Calculated properties

Within DFT-PBEsol, Cu₄Pt₃ (R3) is found to have a c33 of 325.5 GPa, a c44 of 50.30 GPa and a polycrystalline Poisson's ratio ν (Hill average) of 0.372.
Within DFT-PBEsol, Ag₇Cu₂ (P3̄1m) is found to have a c33 of 201.7 GPa, a c44 of 30.96 GPa, a polycrystalline Poisson's ratio ν (Hill average) of 0.377, a longitudinal sound velocity vl (polycrystalline) of 4.051 km/s, a transverse sound velocity vt of the polycrystalline aggregate of 1.800 km/s and a Debye temperature from elastic wave velocities of 242.1 K.